First-principles data

* NiGa₂Al (space group P2₁/m), neutral aluminum-site vacancy, 24 atoms per supercell: PBEsol DOS near EF (about ±0.4 eV) 0.324 states/eV per atom